Calculated properties

Calculations on C6N4 (P-43m) with DFT-LDA (remark: doubtful: it includes the strain energy of another functional's geometry) yield an E − E(P21/c) of -608.6 meV atom⁻¹.